Simulation summary

Compound	Space group	System	Method	Remark	Result
(100) PtNi$_{4}$ surface	C2/m	film thickness 3.6 Å	DFT (PBEsol)	-	average DOS within approximately ±0.2 eV of the Fermi level 2.034 states/eV per atom; spin polarization near E$_{F}$ -67.05 %; maximum local spin moment 0.799 μB
InGaNAs	P3m1	-	revPBE	-	average DOS within approximately ±0.2 eV of the Fermi level 0.286 states/eV per atom
BeNi$_{3}$Al$_{2}$	-	thin (010)-oriented layer, around 12 Å thick, {110} surface in the parent cubic setting	DFT (PBE)	-	average DOS within approximately ±0.2 eV of the Fermi level 0.499 states/eV per atom
MoSeTe	Pm	atomically thin sheet, 1L	DFT-LDA	-	average DOS within approximately ±0.2 eV of the Fermi level 0.238 states/eV per atom
Cr2MoS6	C2/m	-	rev-vdW-DF2	-	average DOS within approximately ±0.2 eV of the Fermi level 0.530 states/eV per atom; spin polarization near E$_{F}$ 35.01 %; maximum local spin moment 1.400 μB
(11$\bar{2}$0) TiMoAlC surface	P$\bar{3}$m1	film thickness 4.5 Å	DFT (PBEsol)	-	average DOS within approximately ±0.2 eV of the Fermi level 0.770 states/eV per atom
MoRu	P-6m2	(11-20) surface, 6.9 Å film	DFT (PBE)	-	average DOS within approximately ±0.2 eV of the Fermi level 1.147 states/eV per atom
(010) TiWAl$_{4}$ surface	Amm2	film thickness 7.7 Å	DFT (PBE)	-	average DOS within approximately ±0.2 eV of the Fermi level 0.734 states/eV per atom
Si3CGe2	P3m1	(11-20) surface, 5.4 Å film	DFT-LDA	-	average DOS within approximately ±0.2 eV of the Fermi level 0.406 states/eV per atom
HfSeTe	P3m1	atomically thin sheet, 2-layer slab	DFT-LDA	-	average DOS within approximately ±0.2 eV of the Fermi level 0.219 states/eV per atom
Mo3Ag2	C2/m	(100) surface, 6.8 Å film	r²SCAN+SOC	-	average DOS within approximately ±0.2 eV of the Fermi level 0.956 states/eV per atom
Hf$_{2}$Au	-	thin (110)-oriented layer, approx. thickness 9 Å, Zn instead of the outermost Au	DFT (PBEsol)	-	average DOS within approximately ±0.2 eV of the Fermi level 1.341 states/eV per atom
WGe$_{2}$	I4/mmm	-	DFT (PBE)	-	average DOS within approximately ±0.2 eV of the Fermi level 0.299 states/eV per atom; Fermi-surface average of v$_{F}$ 4.578 10⁵ m/s
TiGeSi	C2/c	-	r2SCAN meta-GGA	-	average DOS within approximately ±0.2 eV of the Fermi level 0.341 states/eV per atom
NiCu4	C2/m	(100) surface, 3.6 Å film	PW91	doubtful	average DOS within approximately ±0.2 eV of the Fermi level 0.653 states/eV per atom
NiSi	-	thin (001)-oriented layer, approx. thickness 8 Å, Pd instead of the outermost Ni	DFT (PBEsol)	-	average DOS within approximately ±0.2 eV of the Fermi level 0.416 states/eV per atom
RuCoAl2	P21	-	RPBE	-	average DOS within approximately ±0.2 eV of the Fermi level 0.751 states/eV per atom
HfNbCN	R3m	(11-20) surface, 9.5 Å film	r2SCAN meta-GGA	doubtful	average DOS within approximately ±0.2 eV of the Fermi level 0.260 states/eV per atom
(11$\bar{2}$0) HfLiGa surface	P$\bar{6}$m2	film thickness 8.8 Å	DFT (PBE)	-	average DOS within approximately ±0.2 eV of the Fermi level 1.104 states/eV per atom
(001) MoAlB MAB phase surface	-	film thickness 7.7 Å	vdW-DF	-	average DOS within approximately ±0.2 eV of the Fermi level 0.503 states/eV per atom
WSi$_{2}$	-	thin (001)-oriented layer, approx. thickness 12 Å, As instead of the outermost Si	r2SCAN meta-GGA	-	average DOS within approximately ±0.2 eV of the Fermi level 0.640 states/eV per atom
Nb$_{2}$CTe	Imm2	-	DFT (PBEsol)	-	average DOS within approximately ±0.2 eV of the Fermi level 0.347 states/eV per atom; Fermi-surface average of v$_{F}$ 3.222 10⁵ m/s
ZrTiSi2	Pmn21	(100) surface, 9.3 Å film	DFT-LDA	-	average DOS within approximately ±0.2 eV of the Fermi level 0.514 states/eV per atom
(010) TiCoNi$_{2}$Al$_{2}$ surface	Amm2	film thickness 4.0 Å	r2SCAN meta-GGA	-	average DOS within approximately ±0.2 eV of the Fermi level 0.689 states/eV per atom
(110) L21 NbRu$_{2}$Al surface	-	film thickness 6.6 Å	DFT (PBEsol)	-	average DOS within approximately ±0.2 eV of the Fermi level 0.814 states/eV per atom
ZrMoSe$_{2}$Te$_{2}$	Cm	atomically thin sheet, 1L	rev-vdW-DF2	-	average DOS within approximately ±0.2 eV of the Fermi level 0.430 states/eV per atom
(11$\bar{2}$0) HfWN$_{2}$ surface	P$\bar{6}$m2	film thickness 8.9 Å	DFT (PBEsol)	-	average DOS within approximately ±0.2 eV of the Fermi level 0.518 states/eV per atom
(110) HfTa$_{2}$C$_{3}$ surface	I4/mmm	film thickness 6.7 Å	DFT (PBE)	-	average DOS within approximately ±0.2 eV of the Fermi level 0.214 states/eV per atom
Li$_{4}$RhH$_{4}$	I4/m	-	DFT-LDA	-	average DOS within approximately ±0.2 eV of the Fermi level 0.137 states/eV per atom
NaFeAs	P4/nmm	-	SCAN	-	average DOS within approximately ±0.2 eV of the Fermi level 0.461 states/eV per atom
PtPdZn2	Cmcm	(001) surface, 6.1 Å film	DFT (PBE)	doubtful	average DOS within approximately ±0.2 eV of the Fermi level 0.358 states/eV per atom
TiTaRu2	P4/mmm	-	LDA (VWN)	-	average DOS within approximately ±0.2 eV of the Fermi level 0.842 states/eV per atom; Fermi-surface average of v$_{F}$ 2.947 10⁵ m/s